Crystal; Space group; Case; Functional; Result; experiment
NaLiZnTe2; P3m1; -; MVS; effective mass of electrons 0.20 m_e; -
face-centered cubic platinum; -; +3% [001] uniaxial strain, lateral dimensions fixed; OFR2; "in-plane ρλ product 3.616 10⁻¹⁶ Ω m²; ρ_0λ along c 3.692 10⁻¹⁶ Ω m²; total energy per atom referenced to zero strain 14.17 meV/atom; uniaxial stress (tension positive) 9.591 GPa"; -
Al2C; P-3m1; -; LDA; formation energy 0.0 eV atom⁻¹; -
ordered RhZn₂Ge₀.₅Si₀.₅; P-6m2; -; MACE-MPA-0 (machine-learned potential); formation energy -0.3 eV atom⁻¹; -
rocksalt aluminum nitride; -; -; N12; formation energy -1.2 eV atom⁻¹; AlN (P63mc): formation enthalpy -76.1 kcal/mol (298 K, dissociation pressure)
SrMgCu₂Zn₂; P-3m1; constrained to the SrMgAu₂Zn₂ lattice; OFR2; density of states within about 0.2 eV of the Fermi energy 0.433 states/eV per atom; -
ordered Cd₂PbS₀.₅Se₂.₅; P3m1; -; HSE06; calculated minimum direct band gap 1.968 eV; -
Rb₂CaZnF₆; Fm-3m; -; r2SCAN; "mass density 4.164 g/cm^3; mean nearest-neighbour distance 2.255 angstrom; lattice constant a 8.539 angstrom; average distance from the Zn site to its 6 nearest neighbors 2.039 angstrom"; -